First-principles data

Within DFT-r2SCAN, an O atom (bonded to 1 In and 2 Zn; to 1 In and 3 Zn without the defect; 2.95 Å from the defect) at an O vacancy with one H 3.5 Å away (charge -1; as H on metal; the missing O was bonded to 1 In and 3 Zn; the metals nearest to the vacant site are Zn at 1.5 Å, Zn at 2.0 Å, Zn at 2.1 Å, In at 2.1 Å and In at 3.5 Å) in amorphous In-Zn-O with In:Zn = 1:3 (remark: not checked against measurements; a learned potential made the glass; it may ionize in a larger cell; metals trap two of the electrons, and in HSE06 such forms are almost never as stable as charge +1; without the cell's charged background, about 0.2 eV higher per unit of positive charge; with the core hole its sign may differ) is found to have an O 1s BE shift (initial state only) vs. mean O BE of the defect-free film of -0.04 eV and an initial-state chemical shift of the O 1s XPS binding energy from the same atom's defect-free value of -0.29 eV.